We ran r2SCAN+rVV10 on the reaction BuNH2 → C4H10N* + H* (by N-H scission, opening one of the surface's Si-O bonds; BuNH2 = butylamine) on a-SiO2 with an OH site density of 4.1 sites/nm² (slab cell with a surface area of 1.45 nm²) (remark: one patch of a glass that a learned potential made; the slab has a lower form) and found that its d_TS(H–O) of the bond formed in the reaction is 1.31 Å, its d_TS(N–Si) of the bond formed in the reaction is 1.78 Å, its d_TS(N–H) of the bond cleaved in the reaction is 1.22 Å, its d_TS(O–Si) of the bond cleaved in the reaction is 2.53 Å and its minimum possible magnitude of the transition state's imaginary frequency is 849 cm⁻¹.